DFT results

An O atom (bonded to 2 In, 1 Ga and 1 Zn; 4.00 Å from the defect) at interstitial H (charge -1; as a hydroxyl; nearest metals Ga at 2.4 Å, Ga at 2.7 Å, Ga at 2.7 Å, Zn at 2.7 Å and Zn at 2.7 Å) in amorphous In-Ga-Zn-O (In:Ga:Zn = 1:3:2) was studied in HSE06 on r2SCAN geometries (remark: such values missed their lab check; a learned potential made the glass; metals trap two of the electrons, and in HSE06 such forms are almost never as stable as charge +1; includes a lasting rearrangement of the glass), where its ¹⁷O quadrupole coupling C_Q (eQV_zz/h) equals -2.78 MHz.
Within HSE06 on r2SCAN geometries, an O atom (bonded to 2 Ga and 2 Zn; to 2 Ga and 1 Zn without the defect; 3.94 Å from the defect) at an O vacancy (charge +2; the missing O was bonded to 2 Ga and 1 Zn; nearest metals Zn at 2.0 Å, Ga at 2.2 Å, Ga at 2.9 Å, Zn at 3.3 Å and Ga at 3.5 Å) in a-Ga-Zn-O (cation ratio Ga:Zn = 1:1) (remark: such values missed their lab check; a learned potential made the glass; the sign means little, as η is near 1) is found to have a ¹⁷O quadrupole coupling C_Q (eQV_zz/h) of 3.84 MHz.